Relaxed structures from a DFT study of C at the Σ3 (111)[1-10] symmetric tilt grain boundary in bcc Ta

They can include metastable forms and reference structures, such as a clean host or a free molecule. Learned potentials proposed many of the starting structures, and made any amorphous part.

A slab (CTa117, net moment 2.4 μB), relaxed in r2SCAN with the first 15 atoms held:
118
Lattice="9.3474 0 0 4.6737 8.0951 0 0 0 40.89" pbc="T T F"
Ta 4.674 0.081 19.424
Ta 2.422 3.983 19.418
Ta 6.926 3.983 19.418
Ta 4.675 8.084 19.473
Ta 2.164 1.237 20.904
Ta 7.184 1.237 20.904
Ta 4.674 2.682 20.896
Ta 9.348 3.675 20.901
Ta 4.674 5.579 20.894
Ta 7.875 6.229 20.901
Ta 10.821 6.229 20.901
Ta 4.675 8.074 22.334
Ta 4.674 0.076 22.375
Ta 2.42 3.981 22.373
Ta 6.929 3.981 22.373
Ta 9.514 5.378 6.428
Ta 9.484 2.732 7.23
Ta 7.181 6.815 7.193
Ta 11.768 6.796 7.246
Ta 4.809 2.679 7.296
Ta 0.081 0.1 7.998
Ta 7.229 4.09 7.966
Ta 9.429 8.037 8.088
Ta 2.418 4.153 8.158
Ta 4.948 5.519 8.521
Ta 7.033 1.388 8.811
Ta 2.419 1.395 8.857
Ta 9.419 5.401 9.083
Ta 9.325 2.665 9.94
Ta 4.677 2.803 9.902
C 3.618 4.771 9.919
Ta 7.094 6.781 9.935
Ta 11.789 6.681 9.951
Ta 0.04 0.005 10.809
Ta 4.722 0.017 10.905
Ta 7.044 4.053 10.855
Ta 11.497 3.907 11.101
Ta 4.686 5.393 11.712
Ta 2.338 1.268 11.846
Ta 7.033 1.331 11.786
Ta 9.304 5.413 11.915
Ta 4.682 2.684 12.763
Ta 9.336 2.675 12.818
Ta 7.031 6.737 12.807
Ta 11.693 6.722 12.806
Ta 7.01 4.051 13.734
Ta 4.686 8.057 13.684
Ta 9.365 8.076 13.74
Ta 2.331 4.032 13.838
Ta 2.331 1.315 14.71
Ta 7.036 1.333 14.665
Ta 4.69 5.392 14.698
Ta 9.338 5.384 14.844
Ta 4.689 2.681 15.583
Ta 9.349 2.662 15.678
Ta 7 6.742 15.675
Ta 11.713 6.745 15.657
Ta 11.659 4.05 16.612
Ta 7.052 4.055 16.594
Ta 9.358 8.034 16.601
Ta 4.681 8.073 16.595
Ta 2.373 1.342 17.576
Ta 6.99 1.348 17.554
Ta 4.683 5.346 17.579
Ta 9.347 5.384 18.197
Ta 4.683 2.676 18.308
Ta 9.35 2.556 18.443
Ta 11.798 6.796 18.445
Ta 6.899 6.793 18.457
Ta 9.349 2.546 23.362
Ta 6.898 6.79 23.364
Ta 11.8 6.789 23.364
Ta 4.676 2.675 23.484
Ta 9.349 5.375 23.583
Ta 2.367 1.344 24.229
Ta 6.984 1.344 24.229
Ta 4.675 5.34 24.227
Ta 7.056 4.051 25.186
Ta 11.642 4.051 25.186
Ta 9.349 8.024 25.187
Ta 4.675 8.073 25.204
Ta 4.676 2.676 26.198
Ta 9.349 2.663 26.155
Ta 7 6.731 26.156
Ta 11.698 6.731 26.156
Ta 9.349 5.374 27.009
Ta 2.33 1.322 27.103
Ta 7.021 1.322 27.103
Ta 4.675 5.383 27.1
Ta 7.026 4.034 28.025
Ta 11.672 4.034 28.025
Ta 9.349 8.055 28.026
Ta 4.675 8.073 28.125
Ta 4.675 2.675 28.975
Ta 9.349 2.699 29.025
Ta 7.03 6.712 29.026
Ta 11.667 6.712 29.026
Ta 2.325 1.315 29.935
Ta 7.026 1.316 29.935
Ta 4.675 5.387 29.935
Ta 9.349 5.372 29.948
Ta 2.328 4.025 30.855
Ta 7.022 4.025 30.855
Ta 4.675 8.067 30.926
Ta 9.349 8.056 30.855
Ta 4.675 2.67 31.745
Ta 9.349 2.641 31.99
Ta 6.989 6.729 31.991
Ta 11.708 6.729 31.991
Ta 2.415 1.364 32.775
Ta 6.936 1.365 32.775
Ta 4.675 5.28 32.776
Ta 9.349 5.367 32.751
Ta 2.34 4.017 33.547
Ta 7.009 4.019 33.547
Ta 4.675 8.066 33.492
Ta 9.35 8.067 33.547
Ta 4.675 2.667 34.382

A slab (Ta117, net moment 3.7 μB), relaxed in r2SCAN with the first 15 atoms held:
117
Lattice="9.3474 0 0 4.6737 8.0951 0 0 0 40.89" pbc="T T F"
Ta 4.674 0.081 19.424
Ta 2.422 3.983 19.418
Ta 6.926 3.983 19.418
Ta 4.675 8.084 19.473
Ta 2.164 1.237 20.904
Ta 7.184 1.237 20.904
Ta 4.674 2.682 20.896
Ta 9.348 3.675 20.901
Ta 4.674 5.579 20.894
Ta 7.875 6.229 20.901
Ta 10.821 6.229 20.901
Ta 4.675 8.074 22.334
Ta 4.674 0.076 22.375
Ta 2.42 3.981 22.373
Ta 6.929 3.981 22.373
Ta 9.349 5.373 6.466
Ta 9.353 2.677 7.29
Ta 7.01 6.714 7.288
Ta 11.681 6.725 7.29
Ta 4.673 2.671 7.353
Ta 7.085 4.062 8.066
Ta 11.614 4.068 8.066
Ta 9.345 7.985 8.065
Ta 4.675 8.072 8.089
Ta 2.364 1.341 8.859
Ta 6.984 1.339 8.861
Ta 4.677 5.341 8.859
Ta 9.348 5.373 9.103
Ta 4.674 2.676 9.935
Ta 9.35 2.67 9.983
Ta 7.005 6.724 9.983
Ta 11.69 6.726 9.984
Ta 2.343 4.025 10.91
Ta 7.007 4.022 10.909
Ta 4.674 8.076 10.856
Ta 9.347 8.079 10.908
Ta 2.322 1.323 11.824
Ta 7.026 1.322 11.824
Ta 4.675 5.397 11.825
Ta 9.348 5.379 11.904
Ta 4.674 2.68 12.765
Ta 9.348 2.683 12.817
Ta 7.014 6.727 12.816
Ta 11.682 6.728 12.817
Ta 4.675 8.076 13.698
Ta 2.331 4.035 13.75
Ta 7.018 4.034 13.75
Ta 9.347 8.069 13.751
Ta 2.329 1.327 14.693
Ta 7.02 1.327 14.694
Ta 4.675 5.389 14.695
Ta 9.348 5.379 14.83
Ta 4.674 2.681 15.587
Ta 9.348 2.661 15.668
Ta 6.994 6.741 15.668
Ta 11.702 6.741 15.668
Ta 7.05 4.053 16.598
Ta 11.647 4.053 16.598
Ta 9.348 8.035 16.6
Ta 4.675 8.079 16.602
Ta 2.367 1.349 17.571
Ta 6.982 1.349 17.571
Ta 4.675 5.347 17.571
Ta 9.348 5.382 18.205
Ta 4.674 2.681 18.309
Ta 9.348 2.557 18.444
Ta 6.899 6.793 18.447
Ta 11.798 6.793 18.447
Ta 9.348 2.547 23.362
Ta 6.898 6.79 23.364
Ta 11.799 6.79 23.364
Ta 4.675 2.676 23.484
Ta 9.348 5.376 23.585
Ta 2.366 1.344 24.229
Ta 6.983 1.344 24.229
Ta 4.675 5.34 24.227
Ta 7.056 4.052 25.186
Ta 11.641 4.052 25.186
Ta 9.348 8.024 25.186
Ta 4.675 8.073 25.204
Ta 4.675 2.677 26.198
Ta 9.348 2.663 26.155
Ta 7 6.731 26.156
Ta 11.697 6.731 26.156
Ta 9.348 5.374 27.009
Ta 2.329 1.322 27.103
Ta 7.02 1.322 27.103
Ta 4.675 5.384 27.101
Ta 7.025 4.034 28.025
Ta 11.671 4.034 28.025
Ta 9.348 8.056 28.026
Ta 4.675 8.073 28.125
Ta 4.675 2.676 28.975
Ta 9.348 2.699 29.025
Ta 7.03 6.713 29.026
Ta 11.667 6.713 29.026
Ta 2.324 1.316 29.934
Ta 7.025 1.316 29.934
Ta 4.675 5.387 29.935
Ta 9.348 5.372 29.948
Ta 2.328 4.025 30.855
Ta 7.021 4.025 30.855
Ta 4.675 8.068 30.927
Ta 9.348 8.056 30.854
Ta 4.675 2.671 31.745
Ta 9.348 2.641 31.99
Ta 6.989 6.729 31.99
Ta 11.708 6.729 31.99
Ta 2.415 1.365 32.775
Ta 6.935 1.365 32.775
Ta 4.674 5.28 32.776
Ta 9.348 5.367 32.751
Ta 2.34 4.018 33.547
Ta 7.009 4.019 33.547
Ta 4.675 8.066 33.492
Ta 9.349 8.067 33.547
Ta 4.675 2.668 34.381

A slab (CTa118, net moment 1.7 μB), relaxed in r2SCAN with the first 15 atoms held:
119
Lattice="9.3474 0 0 4.6737 8.0951 0 0 0 40.89" pbc="T T F"
Ta 4.674 0.081 19.424
Ta 2.422 3.983 19.418
Ta 6.926 3.983 19.418
Ta 4.675 8.084 19.473
Ta 2.164 1.237 20.904
Ta 7.184 1.237 20.904
Ta 4.674 2.682 20.896
Ta 9.348 3.675 20.901
Ta 4.674 5.579 20.894
Ta 7.875 6.229 20.901
Ta 10.821 6.229 20.901
Ta 4.675 8.074 22.334
Ta 4.674 0.076 22.375
Ta 2.42 3.981 22.373
Ta 6.929 3.981 22.373
Ta 4.674 5.196 6.366
Ta 9.348 5.263 6.444
Ta 4.674 2.608 7.069
Ta 9.348 2.565 7.197
Ta 6.968 6.632 7.171
Ta 11.728 6.632 7.171
Ta 9.348 7.836 7.943
Ta 2.339 3.992 7.964
Ta 7.009 3.992 7.965
Ta 4.674 7.881 7.997
Ta 2.273 1.215 8.739
Ta 7.075 1.215 8.739
Ta 4.674 5.2 9.093
Ta 9.348 5.239 9.065
Ta 4.674 2.281 9.651
Ta 9.348 2.592 9.877
Ta 6.996 6.653 9.952
Ta 11.699 6.653 9.952
Ta 9.348 0.004 10.828
Ta 2.447 3.934 10.864
C 4.674 3.932 10.895
Ta 6.901 3.934 10.864
Ta 9.348 7.923 10.859
Ta 2.337 1.265 11.792
Ta 7.011 1.265 11.792
Ta 9.348 5.315 11.862
Ta 4.674 5.623 12.057
Ta 4.674 2.676 12.681
Ta 9.348 2.665 12.737
Ta 7.074 6.737 12.83
Ta 11.622 6.737 12.83
Ta 9.348 0.006 13.714
Ta 2.332 4.025 13.749
Ta 7.016 4.025 13.749
Ta 9.348 8.042 13.754
Ta 2.35 1.326 14.688
Ta 6.998 1.326 14.688
Ta 4.674 5.395 14.794
Ta 9.348 5.356 14.81
Ta 9.348 2.646 15.631
Ta 4.674 2.672 15.585
Ta 7.007 6.745 15.676
Ta 11.689 6.745 15.676
Ta 7.055 4.045 16.59
Ta 11.641 4.045 16.59
Ta 9.348 8.031 16.607
Ta 4.674 8.085 16.613
Ta 2.367 1.351 17.569
Ta 6.981 1.351 17.569
Ta 4.674 5.348 17.596
Ta 9.348 5.382 18.212
Ta 4.674 2.679 18.31
Ta 9.348 2.557 18.435
Ta 6.906 6.8 18.448
Ta 11.79 6.8 18.448
Ta 9.348 2.546 23.363
Ta 6.898 6.79 23.365
Ta 11.799 6.79 23.364
Ta 4.675 2.675 23.484
Ta 9.348 5.375 23.583
Ta 2.366 1.344 24.229
Ta 6.983 1.344 24.229
Ta 4.674 5.34 24.226
Ta 7.056 4.051 25.186
Ta 11.641 4.051 25.186
Ta 9.348 8.023 25.186
Ta 4.674 8.072 25.205
Ta 4.674 2.676 26.198
Ta 9.348 2.662 26.156
Ta 7 6.731 26.157
Ta 11.697 6.731 26.157
Ta 9.348 5.373 27.01
Ta 2.329 1.321 27.103
Ta 7.02 1.321 27.103
Ta 4.674 5.382 27.1
Ta 7.025 4.034 28.025
Ta 11.671 4.034 28.025
Ta 9.348 8.055 28.026
Ta 4.674 8.072 28.125
Ta 4.674 2.675 28.975
Ta 9.348 2.698 29.025
Ta 7.03 6.712 29.026
Ta 11.666 6.712 29.026
Ta 2.324 1.315 29.935
Ta 7.025 1.315 29.935
Ta 4.674 5.386 29.935
Ta 9.348 5.371 29.948
Ta 2.328 4.024 30.855
Ta 7.021 4.024 30.855
Ta 4.674 8.067 30.927
Ta 9.348 8.055 30.855
Ta 4.674 2.67 31.745
Ta 9.348 2.64 31.991
Ta 6.988 6.728 31.991
Ta 11.708 6.729 31.991
Ta 2.415 1.363 32.776
Ta 6.935 1.364 32.776
Ta 4.674 5.279 32.776
Ta 9.348 5.367 32.751
Ta 2.339 4.017 33.547
Ta 7.008 4.018 33.547
Ta 4.674 8.065 33.492
Ta 9.349 8.066 33.547
Ta 4.674 2.667 34.382

A slab (CTa117, net moment 0.1 μB), relaxed in r2SCAN with the first 15 atoms held:
118
Lattice="9.3474 0 0 4.6737 8.0951 0 0 0 40.89" pbc="T T F"
Ta 4.674 0.081 19.424
Ta 2.422 3.983 19.418
Ta 6.926 3.983 19.418
Ta 4.675 8.084 19.473
Ta 2.164 1.237 20.904
Ta 7.184 1.237 20.904
Ta 4.674 2.682 20.896
Ta 9.348 3.675 20.901
Ta 4.674 5.579 20.894
Ta 7.875 6.229 20.901
Ta 10.821 6.229 20.901
Ta 4.675 8.074 22.334
Ta 4.674 0.076 22.375
Ta 2.42 3.981 22.373
Ta 6.929 3.981 22.373
Ta 4.674 5.307 6.482
Ta 9.347 5.307 6.489
Ta 7.009 6.761 7.215
Ta 11.686 6.761 7.215
Ta 4.674 2.616 7.27
Ta 9.347 2.62 7.26
Ta 7.01 4.1 8.018
Ta 11.685 4.1 8.018
Ta 9.347 7.944 8.065
Ta 4.674 7.951 8.065
Ta 2.338 1.347 8.827
Ta 7.009 1.347 8.827
Ta 4.674 5.33 9.091
Ta 9.348 5.332 9.099
Ta 4.674 2.651 9.927
Ta 9.347 2.653 9.919
Ta 7.011 6.736 9.986
Ta 11.684 6.736 9.986
Ta 2.333 4 10.901
Ta 7.014 4 10.901
Ta 4.674 8.086 10.88
Ta 9.347 8.076 10.905
Ta 2.33 1.312 11.829
Ta 7.017 1.312 11.829
Ta 4.674 5.392 11.871
Ta 9.348 5.386 11.889
Ta 4.674 2.673 12.768
Ta 9.347 2.685 12.774
Ta 7.02 6.729 12.823
Ta 11.675 6.729 12.823
Ta 4.674 8.081 13.707
Ta 2.329 4.032 13.751
Ta 7.018 4.032 13.751
Ta 9.347 8.07 13.759
Ta 2.327 1.33 14.699
Ta 7.02 1.33 14.699
Ta 4.674 5.386 14.713
Ta 9.348 5.376 14.824
Ta 4.673 2.676 15.589
Ta 9.347 2.66 15.663
Ta 6.997 6.742 15.666
Ta 11.698 6.742 15.666
Ta 7.049 4.051 16.594
Ta 11.646 4.051 16.594
Ta 9.347 8.034 16.608
Ta 4.674 8.079 16.6
Ta 2.365 1.349 17.574
Ta 6.982 1.35 17.575
Ta 4.674 5.347 17.575
Ta 9.348 5.381 18.204
Ta 4.673 2.682 18.309
Ta 9.348 2.558 18.444
Ta 6.9 6.794 18.449
Ta 11.796 6.794 18.449
Ta 9.347 2.545 23.357
Ta 6.899 6.789 23.372
Ta 11.799 6.792 23.359
Ta 4.67 2.678 23.476
Ta 9.351 5.373 23.584
Ta 2.362 1.347 24.227
Ta 6.981 1.345 24.224
Ta 4.669 5.341 24.224
Ta 7.054 4.055 25.187
Ta 11.64 4.051 25.19
Ta 9.344 8.021 25.188
Ta 4.67 8.074 25.21
Ta 4.668 2.679 26.188
Ta 9.353 2.669 26.151
Ta 6.994 6.734 26.156
Ta 11.692 6.722 26.152
Ta 9.349 5.373 27.024
Ta 2.316 1.326 27.116
Ta 7.016 1.325 27.061
Ta 4.664 5.392 27.114
Ta 7.021 4.031 28.024
Ta 9.348 8.062 28.026
Ta 11.658 4.04 28.053
Ta 14 8.085 28.128
Ta 4.658 2.686 28.919
Ta 9.361 2.72 29.015
Ta 7.005 6.726 29.021
Ta 11.654 6.69 29.018
Ta 7.018 1.323 29.904
Ta 2.322 1.354 29.954
Ta 4.643 5.373 29.955
Ta 9.337 5.381 29.958
Ta 7.024 4.093 30.84
Ta 9.297 8.028 30.838
Ta 4.664 8.079 30.907
Ta 11.664 4.037 31.176
Ta 4.838 2.581 31.614
Ta 9.24 2.619 31.899
Ta 11.68 6.844 31.901
Ta 6.959 6.753 32.013
Ta 9.434 5.323 32.728
Ta 6.935 1.373 32.807
Ta 2.406 1.529 32.767
Ta 4.533 5.212 32.767
C 3.344 3.442 33.082
Ta 6.98 4.17 33.516
Ta 9.211 8.026 33.513
Ta 13.998 8.084 33.464
Ta 4.758 2.626 34.343

A slab (Ta117), relaxed in r2SCAN with the first 15 atoms held:
117
Lattice="9.3474 0 0 4.6737 8.0951 0 0 0 40.89" pbc="T T F"
Ta 4.674 0.081 19.424
Ta 2.422 3.983 19.418
Ta 6.926 3.983 19.418
Ta 4.674 8.084 19.473
Ta 2.164 1.237 20.904
Ta 7.184 1.237 20.904
Ta 4.674 2.683 20.895
Ta 9.348 3.675 20.901
Ta 4.674 5.579 20.894
Ta 7.875 6.229 20.901
Ta 10.821 6.229 20.901
Ta 4.674 8.074 22.334
Ta 4.674 0.076 22.375
Ta 2.42 3.981 22.373
Ta 6.929 3.981 22.373
Ta 4.674 5.307 6.483
Ta 9.348 5.307 6.49
Ta 7.009 6.76 7.216
Ta 11.686 6.761 7.216
Ta 4.674 2.616 7.271
Ta 9.348 2.62 7.261
Ta 7.01 4.099 8.018
Ta 11.685 4.1 8.018
Ta 9.348 7.944 8.065
Ta 4.674 7.951 8.066
Ta 2.339 1.347 8.827
Ta 7.009 1.347 8.827
Ta 4.674 5.33 9.091
Ta 9.348 5.332 9.099
Ta 4.674 2.65 9.928
Ta 9.348 2.653 9.92
Ta 7.011 6.736 9.987
Ta 11.684 6.736 9.986
Ta 2.333 4 10.902
Ta 7.014 4 10.902
Ta 4.674 8.085 10.88
Ta 9.348 8.076 10.905
Ta 2.33 1.312 11.829
Ta 7.017 1.312 11.829
Ta 4.674 5.392 11.872
Ta 9.348 5.386 11.89
Ta 4.674 2.673 12.768
Ta 9.348 2.685 12.774
Ta 7.021 6.729 12.823
Ta 11.675 6.729 12.823
Ta 4.674 8.081 13.707
Ta 2.329 4.032 13.751
Ta 7.019 4.032 13.751
Ta 9.348 8.07 13.76
Ta 2.327 1.33 14.699
Ta 7.021 1.33 14.699
Ta 4.674 5.386 14.714
Ta 9.348 5.376 14.825
Ta 4.674 2.676 15.59
Ta 9.348 2.659 15.663
Ta 6.997 6.742 15.667
Ta 11.698 6.742 15.667
Ta 7.049 4.051 16.594
Ta 11.646 4.051 16.594
Ta 9.348 8.034 16.609
Ta 4.674 8.079 16.6
Ta 2.366 1.349 17.575
Ta 6.982 1.349 17.575
Ta 4.674 5.347 17.575
Ta 9.348 5.381 18.205
Ta 4.674 2.681 18.308
Ta 9.348 2.558 18.444
Ta 6.9 6.794 18.449
Ta 11.796 6.794 18.449
Ta 9.348 2.546 23.358
Ta 6.899 6.789 23.373
Ta 11.798 6.791 23.36
Ta 4.673 2.677 23.48
Ta 9.35 5.374 23.584
Ta 2.364 1.348 24.227
Ta 6.982 1.345 24.223
Ta 4.67 5.34 24.223
Ta 11.644 4.049 25.193
Ta 7.055 4.053 25.189
Ta 9.347 8.023 25.189
Ta 4.675 8.071 25.206
Ta 9.353 2.663 26.149
Ta 11.697 6.726 26.149
Ta 4.673 2.675 26.196
Ta 6.999 6.731 26.158
Ta 9.356 5.369 27.012
Ta 2.329 1.323 27.108
Ta 7.018 1.323 27.073
Ta 4.673 5.382 27.106
Ta 7.023 4.027 28.033
Ta 9.353 8.063 28.033
Ta 11.67 4.034 28.057
Ta 4.666 8.077 28.117
Ta 4.657 2.686 28.969
Ta 9.358 2.712 29.002
Ta 7.015 6.722 29.026
Ta 11.66 6.698 29.004
Ta 2.31 1.34 29.947
Ta 7.016 1.325 29.91
Ta 4.647 5.39 29.947
Ta 9.338 5.38 29.94
Ta 7.005 4.07 30.843
Ta 9.306 8.054 30.842
Ta 4.673 8.072 30.892
Ta 11.606 4.069 31.03
Ta 4.713 2.652 31.712
Ta 9.256 2.638 31.885
Ta 11.668 6.821 31.886
Ta 6.988 6.735 31.997
Ta 2.373 1.505 32.735
Ta 4.533 5.252 32.733
Ta 9.45 5.313 32.72
Ta 6.967 1.353 32.794
Ta 6.964 4.152 33.516
Ta 4.817 7.987 33.454
Ta 9.221 8.048 33.515
Ta 4.885 2.551 34.289

A slab (CTa117, net moment 1.7 μB), relaxed in r2SCAN with the first 15 atoms held:
118
Lattice="9.3474 0 0 4.6737 8.0951 0 0 0 40.89" pbc="T T F"
Ta 4.674 0.081 19.424
Ta 2.422 3.983 19.418
Ta 6.926 3.983 19.418
Ta 4.675 8.084 19.473
Ta 2.164 1.237 20.904
Ta 7.184 1.237 20.904
Ta 4.674 2.682 20.896
Ta 9.348 3.675 20.901
Ta 4.674 5.579 20.894
Ta 7.875 6.229 20.901
Ta 10.821 6.229 20.901
Ta 4.675 8.074 22.334
Ta 4.674 0.076 22.375
Ta 2.42 3.981 22.373
Ta 6.929 3.981 22.373
Ta 4.674 5.155 6.492
Ta 9.348 5.486 6.479
Ta 6.959 6.684 7.247
Ta 11.737 6.684 7.247
Ta 4.674 2.581 7.268
C 9.348 3.858 7.747
Ta 7.144 4.025 8.003
Ta 11.552 4.025 8.003
Ta 9.348 7.977 8.038
Ta 4.674 7.946 8.079
Ta 2.391 1.274 8.931
Ta 6.957 1.274 8.931
Ta 4.674 5.278 9.086
Ta 9.348 5.536 9.233
Ta 9.348 2.665 9.595
Ta 4.674 2.634 9.934
Ta 6.969 6.709 10.004
Ta 11.726 6.708 10.004
Ta 4.674 8.063 10.84
Ta 7.051 3.983 10.866
Ta 11.645 3.983 10.866
Ta 9.348 8.072 10.954
Ta 2.298 1.317 11.832
Ta 7.05 1.317 11.832
Ta 4.674 5.359 11.876
Ta 9.348 5.376 11.966
Ta 4.674 2.65 12.756
Ta 9.348 2.676 12.769
Ta 7.02 6.735 12.819
Ta 11.676 6.735 12.819
Ta 2.331 4.023 13.737
Ta 7.017 4.023 13.737
Ta 4.674 8.076 13.696
Ta 9.348 8.072 13.796
Ta 2.317 1.334 14.701
Ta 7.032 1.334 14.701
Ta 4.674 5.379 14.708
Ta 9.348 5.375 14.845
Ta 4.674 2.674 15.577
Ta 9.348 2.661 15.654
Ta 6.989 6.742 15.663
Ta 11.707 6.742 15.663
Ta 7.052 4.049 16.593
Ta 11.644 4.049 16.593
Ta 9.348 8.038 16.612
Ta 4.674 8.084 16.602
Ta 2.366 1.349 17.581
Ta 6.982 1.349 17.581
Ta 4.674 5.348 17.564
Ta 9.348 5.382 18.208
Ta 4.674 2.683 18.307
Ta 9.348 2.557 18.441
Ta 6.897 6.791 18.446
Ta 11.799 6.792 18.446
Ta 9.348 2.546 23.362
Ta 6.898 6.789 23.364
Ta 11.799 6.79 23.364
Ta 4.675 2.675 23.483
Ta 9.348 5.376 23.583
Ta 2.366 1.344 24.228
Ta 6.983 1.344 24.228
Ta 4.675 5.34 24.226
Ta 7.055 4.051 25.186
Ta 11.641 4.051 25.186
Ta 9.348 8.024 25.186
Ta 4.675 8.073 25.204
Ta 4.675 2.676 26.198
Ta 9.348 2.662 26.155
Ta 7 6.731 26.156
Ta 11.697 6.731 26.155
Ta 9.348 5.373 27.009
Ta 2.329 1.322 27.102
Ta 7.02 1.322 27.102
Ta 4.674 5.383 27.1
Ta 7.025 4.034 28.024
Ta 11.671 4.034 28.024
Ta 9.348 8.055 28.025
Ta 4.674 8.072 28.124
Ta 4.674 2.675 28.974
Ta 9.348 2.699 29.024
Ta 7.03 6.712 29.025
Ta 11.666 6.712 29.025
Ta 2.324 1.315 29.934
Ta 7.025 1.315 29.934
Ta 4.674 5.387 29.935
Ta 9.348 5.371 29.948
Ta 2.328 4.024 30.854
Ta 7.021 4.025 30.854
Ta 4.674 8.067 30.926
Ta 9.348 8.055 30.854
Ta 4.674 2.67 31.744
Ta 9.348 2.64 31.99
Ta 6.988 6.729 31.99
Ta 11.708 6.729 31.99
Ta 2.414 1.364 32.775
Ta 6.935 1.364 32.775
Ta 4.674 5.279 32.776
Ta 9.348 5.367 32.751
Ta 2.34 4.017 33.546
Ta 7.009 4.018 33.546
Ta 4.674 8.066 33.491
Ta 9.349 8.066 33.546
Ta 4.675 2.667 34.381

A slab (Ta117, net moment 1.7 μB), relaxed in r2SCAN with the first 15 atoms held:
117
Lattice="9.3474 0 0 4.6737 8.0951 0 0 0 40.89" pbc="T T F"
Ta 4.674 0.081 19.424
Ta 2.422 3.983 19.418
Ta 6.926 3.983 19.418
Ta 4.674 8.084 19.473
Ta 2.164 1.237 20.904
Ta 7.184 1.237 20.904
Ta 4.674 2.683 20.895
Ta 9.348 3.675 20.901
Ta 4.674 5.579 20.894
Ta 7.875 6.229 20.901
Ta 10.821 6.229 20.901
Ta 4.674 8.074 22.334
Ta 4.674 0.076 22.375
Ta 2.42 3.981 22.373
Ta 6.929 3.981 22.373
Ta 4.674 5.159 6.502
Ta 9.348 5.517 6.58
Ta 4.674 2.583 7.28
Ta 6.948 6.692 7.252
Ta 11.748 6.692 7.252
Ta 7.052 4.048 8.045
Ta 11.644 4.048 8.045
Ta 4.674 7.981 8.073
Ta 9.348 7.955 8.063
Ta 2.381 1.273 8.921
Ta 6.967 1.272 8.921
Ta 4.674 5.303 9.11
Ta 9.348 5.371 9.145
Ta 9.348 2.602 9.748
Ta 4.674 2.633 9.953
Ta 6.981 6.7 10.005
Ta 11.714 6.7 10.005
Ta 2.314 3.965 10.873
Ta 7.035 3.965 10.873
Ta 4.674 8.085 10.854
Ta 9.348 8.059 10.951
Ta 2.306 1.312 11.844
Ta 7.043 1.312 11.844
Ta 4.674 5.366 11.877
Ta 9.348 5.364 11.906
Ta 4.674 2.651 12.771
Ta 9.348 2.682 12.759
Ta 7.024 6.729 12.815
Ta 11.671 6.729 12.815
Ta 2.325 4.026 13.744
Ta 7.023 4.026 13.744
Ta 4.674 8.082 13.706
Ta 9.348 8.065 13.786
Ta 2.323 1.33 14.706
Ta 7.025 1.329 14.706
Ta 4.674 5.379 14.71
Ta 9.348 5.37 14.835
Ta 4.674 2.673 15.584
Ta 9.348 2.657 15.655
Ta 6.993 6.736 15.662
Ta 11.703 6.736 15.662
Ta 7.052 4.046 16.594
Ta 11.644 4.046 16.594
Ta 9.348 8.033 16.61
Ta 4.674 8.079 16.602
Ta 2.366 1.346 17.582
Ta 6.983 1.346 17.582
Ta 4.674 5.344 17.566
Ta 9.348 5.379 18.208
Ta 4.674 2.68 18.308
Ta 9.348 2.555 18.445
Ta 6.899 6.79 18.447
Ta 11.797 6.79 18.447
Ta 9.348 2.546 23.363
Ta 6.897 6.79 23.364
Ta 11.799 6.79 23.364
Ta 4.674 2.675 23.483
Ta 9.348 5.376 23.584
Ta 2.366 1.344 24.228
Ta 6.982 1.344 24.228
Ta 4.674 5.34 24.226
Ta 7.055 4.051 25.186
Ta 11.641 4.051 25.186
Ta 9.348 8.024 25.186
Ta 4.674 8.073 25.204
Ta 4.674 2.676 26.198
Ta 9.348 2.663 26.156
Ta 6.999 6.731 26.156
Ta 11.696 6.731 26.156
Ta 9.348 5.373 27.009
Ta 2.329 1.322 27.102
Ta 7.02 1.322 27.102
Ta 4.674 5.383 27.1
Ta 7.025 4.034 28.025
Ta 11.671 4.034 28.025
Ta 9.348 8.055 28.025
Ta 4.674 8.073 28.124
Ta 4.674 2.675 28.974
Ta 9.348 2.699 29.025
Ta 7.029 6.712 29.026
Ta 11.666 6.712 29.026
Ta 2.323 1.315 29.934
Ta 7.025 1.316 29.934
Ta 4.674 5.387 29.935
Ta 9.348 5.372 29.948
Ta 2.327 4.025 30.855
Ta 7.021 4.025 30.855
Ta 4.674 8.067 30.926
Ta 9.348 8.056 30.854
Ta 4.674 2.671 31.745
Ta 9.348 2.641 31.99
Ta 6.988 6.729 31.99
Ta 11.707 6.729 31.99
Ta 2.414 1.364 32.775
Ta 6.935 1.365 32.775
Ta 4.673 5.28 32.776
Ta 9.348 5.367 32.751
Ta 2.339 4.017 33.547
Ta 7.008 4.019 33.547
Ta 4.674 8.066 33.492
Ta 9.349 8.067 33.547
Ta 4.674 2.668 34.381
